According to PET-OMat-S (machine-learned potential), ordered PtPdSi₁.₅Ge₀.₅ (Pm) has a lowest ω_opt(Γ) (< 0 if imaginary) of 47.68 cm^-1.